With N12, we obtain for the (100) surface of Tl2HSBr (P21/m) (6.0 Å film) a calculated smallest direct gap of 2.376 eV.

Calculations on the intermetallic PtNi3(100) surface (I4/mmm) (3.6 Å film) with PBEsol yield a calculated band gap of 0.00 eV.

With rVV10, we obtain for a chlorine-for-sulfur substitution (Cl_S) (site 3 of 5) in Hf4NbS10 (hafnium niobium sulfide) (C2/m) (1 in 30) (remark: doubtful: the cell isn't fully relaxed) a substitution energy of -0.44 eV.

Calculations on a nitrogen-for-sulfur substitution (N_S) (2-fold site) in InAlS2 (indium aluminum sulfide) (C2/m) (1 in 16) with r²SCAN yield a density of states within about 0.4 eV of the Fermi level of 0.088 states/eV per atom.

With r²SCAN, we obtain for a nickel-for-copper substitution (Ni_Cu) in NiAs-type SnCu (1 in 16) a density of states within about 0.4 eV of the Fermi level of 0.286 states/eV per atom.

With r²SCAN+SOC, we obtain for the (001) surface of RuRh2Pt6 (C2/m) (7.8 Å film) a surface energy of 2.48 J/m².

Calculations on a tellurium-for-bromine substitution (Te_Br) (site 1 of 2) in Cs4HBr3 (Cmmm) (5.56% Te) with HSE06 yield a lattice constant a of 10.25 Å, a lattice constant b of 14.41 Å, a lattice constant c of 5.061 Å, a mean distance from the doped site to its 6 nearest neighbours of 3.893 Å and a change in volume per atom of 0.669 %.

Calculations on a lead-for-germanium substitution (Pb_Ge) in Heusler FeCo2Ge (Fm-3m) (25% Pb) with WC yield a density of states within about 0.4 eV of the Fermi level of 1.105 states/eV per atom, a spin polarisation near the Fermi level of -64.66 %, a net spin moment of the cell of 21.38 μB and a largest spin moment on one atom of 2.809 μB.

With HSE06, we obtain for the scheelite-type RbO4I(001) surface (9.7 Å film) an electron affinity of 4.16 eV.

With PET-OMat-S (machine-learned potential), we obtain for the CdZn4Se3Te2(010) surface (Imm2) (8.4 Å film) a surface energy of 0.24 J/m².

With r²SCAN+rVV10, we obtain for the neutral bromine vacancy (V_Br) (next to 1 Br) in Cs2AuBr7 (cesium gold bromide) (I4/mmm) (30-atom cell, from the pure elements) a formation energy of 1.31 eV.

With PBEsol, we obtain for the (10-10) face of Sc3NiGa3Ge2 (scandium nickel gallium germanide) (P-62m) (17.2 Å film) a surface energy of 1.16 J/m².